crystal & system & functional & remark & adsorption energy before reaction (negative if bound) [eV] & reaction energy (from the separated reactants to the separated products) [eV] & reaction energy (from the separated reactants to the adsorbed products, before desorption) [eV] & desorption energy of the gaseous product [eV] \\
\hline
α-cristobalite SiO2(101) with 4.9 single silanols per nm² & etch step (*O)3SiBr + H2O(g) → (*O)3Si(OH) + HBr(g) (H2O replacing Br), 1.63 nm² cell & HSE06-D3(BJ)//r²SCAN+rVV10 with a CCSD(T) cluster correction & not checked against measurements & -0.60 & -0.23 & -0.55 & 0.32 \\
Si(110), with one H on each top Si atom & etch step (*Si)(*SiH)2SiH + H2O(g) → (*Si)(*SiH)2Si(OH) + H2(g) (H2O replacing H), 1.25 nm² cell & HSE06-D3(BJ)//r²SCAN+rVV10 with a CCSD(T) cluster correction & not checked against measurements & -0.11 & -0.54 & -0.58 & 0.05 \\